Calculated properties

Task: estimate the PET-OMat-S (machine-learned potential) result for Ca2BiSb [R3m].
Answer: single-crystal elastic constant C44 17.11 GPa, Poisson's ratio (Voigt–Reuss–Hill average) 0.293, aggregate compressional wave velocity VP 3.276 km/s, speed of sound (shear waves, polycrystal) 1.771 km/s and Debye temperature (elastic) 180.7 K

Q: What does DFT (r2SCAN) give for a neutral Ir vacancy in IrWO5 [Amm2] (28-atom supercell, elemental reference states)?
A: The defect formation energy is 2.04 eV.